Simulation summary

BaFe2Al9 (space group P6/mmm) by LDA (remark: doubtful) -> density of electronic states g(E) within roughly 0.4 eV on either side of the Fermi level 0.533 states/eV per atom
ordered ZrNCl0.5Br0.5 (space group R3m), free-standing 2D crystal, 1 layer thick by r²SCAN (remark: doubtful: it includes the strain energy of another functional's geometry) -> enthalpy of formation -2.07 eV atom⁻¹
TiWGe2Si2 (space group F222) by PBEsol -> enthalpy of formation -0.35 eV atom⁻¹
ordered RbMg0.5Zn0.5H3 (space group Fm-3m) by PBEsol -> enthalpy of formation -0.16 eV atom⁻¹